Simulation summary

formula  symmetry  method  remark  electronic thermal conductivity by Wiedemann Franz at 300 K [W/(m K)]  bulk over shear modulus  longitudinal sound speed [km/s]  transverse sound speed [km/s]  mean sound speed [km/s]  Debye temperature [K]  minimum lattice thermal conductivity [W/(m K)]
YTiN2  R-3m, No. 166  DFT-r2SCAN  metallic, and in good metals electrons carry most of the heat  35  1.42  8.58  5.17  5.71  749  2.0